r2SCAN predicts that trigonal Co7Ni2Cu (space group P3m1) (at 8 GPa) has a DOS near EF (about ±0.2 eV) of 0.642 states/eV per atom, a near-EF spin polarization of -60.64 % and a largest local magnetic moment (spin contribution) of 1.828 Bohr magnetons.
PBEsol gives monoclinic CrTa2Se4 (space group C2/m) (keeping the HfTa2Se4 lattice) a DOS near EF (about ±0.2 eV) of 0.541 states/eV per atom, a near-EF spin polarization of 44.39 % and a largest local magnetic moment (spin contribution) of 3.377 Bohr magnetons.
r2SCAN gives tetragonal CuZnO2 (space group I4_1/amd) a DOS near EF (about ±0.2 eV) of 0.212 states/eV per atom, a near-EF spin polarization of -98.47 % and a largest local magnetic moment (spin contribution) of 0.620 Bohr magnetons.
r2SCAN gives In3Te2S2 (space group C2/m) (on the lattice of Y3Te2S2) a DOS near EF (about ±0.2 eV) of 0.234 states/eV per atom.
PBEsol predicts that Co2Ag2Ir3 (space group Cm) has a DOS near EF (about ±0.2 eV) of 1.143 states/eV per atom, a near-EF spin polarization of -13.25 % and a largest local magnetic moment (spin contribution) of 1.685 Bohr magnetons.
PBEsol predicts that Co2FeGa (space group Fm-3m) has a DOS near EF (about ±0.2 eV) of 0.290 states/eV per atom, an average band velocity magnitude at EF of 5.889 10⁵ m/s, a near-EF spin polarization of 48.18 %, a GH of 95.63 GPa, a Hill Young's modulus EH of 249.9 GPa and an elastic stiffness constant C11 of 283.4 GPa.
r2SCAN predicts that hexagonal Ti3Co3Si2Ge (space group P-6) has a DOS near EF (about ±0.2 eV) of 0.683 states/eV per atom.
HISS+SOC predicts that fluorite-type PtSn2 (space group Fm-3m) (+0.75% biaxial strain in the (111) plane) has a DOS near EF (about ±0.2 eV) of 0.272 states/eV per atom, an average band velocity magnitude at EF of 9.505 10⁵ m/s, a strain energy per atom of 1.313 meV/atom and a direction-averaged in-plane stress σip (positive for tension) of 1.233 GPa.
PBEsol predicts that trigonal Nb2Ta4Mo3 (space group P-3m1) (keeping the Nb2W4Mo3 lattice) has a DOS near EF (about ±0.2 eV) of 0.808 states/eV per atom.
WC predicts that hexagonal MgAuSb (space group P6_3mc) has a DOS near EF (about ±0.2 eV) of 0.227 states/eV per atom.
AM05 gives TiTa5Al2 (space group P-4m2) a DOS near EF (about ±0.2 eV) of 1.384 states/eV per atom.
LDA predicts that tetragonal Sr2PtCoSi2 (space group P-4m2) has a DOS near EF (about ±0.2 eV) of 0.500 states/eV per atom.
r2SCAN predicts that trigonal Ti3CoNi2Si3 (space group P3m1) has a DOS near EF (about ±0.2 eV) of 0.497 states/eV per atom.
HSE06 gives Y2Co2In (space group P4/mbm) (remark: doubtful) a DOS near EF (about ±0.2 eV) of 0.492 states/eV per atom, a near-EF spin polarization of -5.80 % and a largest local magnetic moment (spin contribution) of 1.658 Bohr magnetons.
r2SCAN gives tetragonal InTiPt6 (space group P4/mmm) a DOS near EF (about ±0.2 eV) of 0.516 states/eV per atom.
r2SCAN predicts that trigonal LaLiCu2Ni2 (space group P-3m1) has a DOS near EF (about ±0.2 eV) of 0.539 states/eV per atom.